Crystal & Case & Theory & Remark & Result \\
\hline
bare amorphous HfO2 & reaction Hf(acac)4* + 4 H* (on O) → Hf vacancy holding 4 H + Hf(acac)4(g) at a top Hf atom (originally bonded to 5 O), 1.19 nm² cell & RPBE//r²SCAN+rVV10 & not checked against measurements; a state may be metastable; crowded by its periodic images; one patch of a glass that a learned potential made & energy required for desorption of the etch product -0.99 eV \\
bare Ru(0001) & reaction Ru(EtCp)2 → C14H17Ru* + H* (by C-H scission; Ru(EtCp)2 = bis(ethylcyclopentadienyl)ruthenium) at a full inhibitor layer of trimethylamine (bound by NMe3 → C3H8N* + ½ H2; 3.2 per nm²), 1.57 nm² cell & r²SCAN+rVV10 & an unconfirmed saddle & transition-state C–H distance (reacting atoms) 1.58 angstrom; transition-state H–Ru distance (reacting atoms) 1.64 angstrom; transition-state C–Ru distance (reacting atoms) 2.27 angstrom \\